Simulation summary

Formula & Space group & System & Theory & Remark & Result \\
\hline
Ga$_{3}$PAs$_{2}$ & P3m1, #156 & - & SevenNet-0 (machine-learned potential) & - & lowest zone-centre optic mode frequency (negative when imaginary) 58.55 cm-1 \\
GeBi$_{2}$S$_{2}$Te$_{2}$ & - & nanosheet & LDA & - & average nearest-neighbor distance ⟨d$_{NN}$⟩ 2.796 Å; thickness between the outermost atoms 10.29 Å; length of lattice vector a 4.069 Å; average distance from the Bi site to its 3 nearest neighbors 2.726 Å \\
RbNaPb$_{2}$Cl$_{6}$ & P4/mmm, #123 & under 1.5 GPa & HSE06+D3(BJ) & - & theoretical bandgap energy 2.0 eV \\
NaLiTe & Pnma, #62 & - & LAK & doubtful: it includes the strain energy of another functional's geometry & formation energy -1.1 eV per atom \\
CaZn$_{2}$P$_{2}$ & P$\bar{3}$m1, #164 & under biaxial strain of -1% in the (0001) plane & LDA & - & theoretical smallest direct gap 1.138 eV \\
Be$_{2}$YN$_{2}$Cl & P$\bar{6}$m2, #187 & - & PBE & - & V/N 12 A^3/atom \\
HfZr$_{2}$N$_{3}$ & Cmcm, #63 & - & PBE & doubtful: it includes the strain energy of another functional's geometry & formation energy -1.8 eV per atom \\
cubic SrSnO3 & Pm-3m & - & PET-OMAD-S (machine-learned potential) & - & G$_{VRH}$ 91.73 GPa; modulus of elasticity (Hill average) 229.3 GPa; elastic tensor component C$_{11}$ 302.2 GPa; elastic tensor component C$_{12}$ 78.01 GPa; elastic tensor component C$_{44}$ 80.21 GPa; VRH Poisson's ratio 0.250 \\